First-principles data

| crystal | symmetry | system | theory | remark | result |
|---|---|---|---|---|---|
| Co3Ni2Si10 | C2/m | +0.75% shear strain between [010] and [001] | PET-OMat-S (machine-learned potential) | - | energy relative to the unstrained structure 0.107 meV per atom; σ_shear 0.366 GPa |
| 2H-ScCuO₂ | #194 | +1.6% equibiaxial strain in (0001) | rigid-ion Morse (force field) | - | energy relative to the unstrained structure 5.266 meV per atom; average in-plane stress (tensile positive) 4.020 GPa |
| Ni₄GeSi₃ | #6 | (010) in-plane biaxial strain of +2.4%, no out-of-plane cell relaxation | PBE | doubtful | energy relative to the unstrained structure 13.41 meV per atom |
| Rh₂Sn | #62 | [010] axis strained uniaxially by +1% | PET-OMat-S (machine-learned potential) | - | energy relative to the unstrained structure 0.711 meV per atom; applied uniaxial stress (σ > 0 for tension) 1.415 GPa |